First-principles data

When hexagonal BaTlSn4 intermetallic (P6/mmm, no. 191) is calculated with r2SCAN+rVV10, the calculated band gap E_g is 0.00 eV.